First-principles data

La3AuO (space group Pm-3m) was studied in r2SCAN+rVV10, where its net magnetization equals 0.00 Bohr magnetons per atom.
Within r2SCAN+U+rVV10, Cu7TiV8O32 (space group P1) (remark: the magnetic order is undecided) is found to have a net magnetization of 0.02 Bohr magnetons per atom.
Y4SnN3 (space group P63/mmc) was studied in r2SCAN+rVV10, where its net magnetization equals 0.00 Bohr magnetons per atom.
Within r²SCAN, YSb3Te6 (space group P21/m) is found to have a net magnetization of 0.00 Bohr magnetons per atom.
InSb-I was studied in r2SCANh, where its net magnetization equals 0.00 Bohr magnetons per atom.
Cd4BeTe5 (space group R3m) was studied in r²SCAN, where its net magnetization equals 0.00 Bohr magnetons per atom.
Within HSE06, ordered BaGe0.875Si0.125O3 (space group P1) is found to have a net magnetization of 0.00 Bohr magnetons per atom.
Within r²SCAN, Dy4Cu3Sb8 (space group I-42m) (remark: 4f moments left out) is found to have a net magnetization of 0.00 Bohr magnetons per atom.
Sc4SbTe4 (space group C2/m) was studied in r²SCAN, where its net magnetization equals 0.00 Bohr magnetons per atom.
RbInSb (space group C2/m) was studied in r2SCAN+rVV10, where its net magnetization equals 0.00 Bohr magnetons per atom.
Within r2SCANh, Sc3InS6 (space group R3) is found to have a net magnetization of 0.00 Bohr magnetons per atom.
Within r²SCAN, Rh2ZnGe (space group Fm-3m) is found to have a net magnetization of 0.00 Bohr magnetons per atom.
Within GGA-PBEsol, Zr2Al3C4 (space group P63/mmc) is found to have a net magnetization of 0.00 Bohr magnetons per atom.
Y2CoGe6 (space group Cmmm) was studied in r²SCAN, where its net magnetization equals 0.00 Bohr magnetons per atom.
Within r²SCAN, Ta5Si3B (space group P63/mcm) is found to have a net magnetization of 0.00 Bohr magnetons per atom.
MoOsBe (space group Ima2) was studied in r²SCAN, where its net magnetization equals 0.00 Bohr magnetons per atom.
Within r2SCAN+U, Ga7Ti8RuF48 (space group P-1) (remark: the magnetic order is undecided) is found to have a net magnetization of 0.11 Bohr magnetons per atom.
Within r2SCAN+rVV10, Th2Au (space group I4/mcm) is found to have a net magnetization of 0.00 Bohr magnetons per atom.
Cu4MnSe4 (space group I-42m) was studied in r2SCAN+rVV10, where its net magnetization equals 0.36 Bohr magnetons per atom.
Within r2SCAN+rVV10, CuIn3As2Se2 (space group Cmm2) is found to have a net magnetization of 0.00 Bohr magnetons per atom.
Within r²SCAN, Sc4HfCo5 (space group P4/mmm) is found to have a net magnetization of 0.17 Bohr magnetons per atom.
PtSnS (space group P213) was studied in HSE06, where its net magnetization equals 0.00 Bohr magnetons per atom.
Within r2SCAN+rVV10, HgCd2Te2S (space group Imm2) is found to have a net magnetization of 0.00 Bohr magnetons per atom.
Sb2SeS2 (space group Pnma) was studied in r2SCAN+rVV10, where its net magnetization equals 0.00 Bohr magnetons per atom.